r2SCAN meta-GGA predicts that tungsten at the coincidence-lattice interface of molybdenum (110) with the (0001) face of β-phase Si3N4 (1 solute per 1.05 nm², 15:2 surface unit cell match, twist angle 19.5°, Si3N4 strain 3.6% and 1.5%) (remark: this method missed its lab check; an idealized interface, with no sites tried inside the Si3N4; the fracture surfaces are metastable; the parted face has a broken bond, near which the guest sits; includes a transfer of charge that parted faces wouldn't have) has a Rice-Wang change in the work of separation per solute atom (negative if embrittling) (solute on the Si3N4 fracture surface) of 0.29 eV and a change in the work of separation per area (solute on the Si3N4 fracture surface) of 0.04 J/m². DD-PBE0 on HSE06 geometries predicts that an osmium dopant on a silicon site (Os_Si) in quartz (silicon(IV) oxide) [P3_221] (charge -1, spin 3/2, about C2 symmetry, nucleus: O with 1 Si at 1.60 Å and 1 Os at 1.94 Å, 1.94 Å from the atom with the most spin, mean of 2 alike) has an isotropic ¹⁷O hyperfine coupling a of -1.18 MHz, an axial ¹⁷O hyperfine coupling b (A∥ = a + 2b) of 4.27 MHz and a net spin on the atom (in its Voronoi cell) of 0.154 electrons.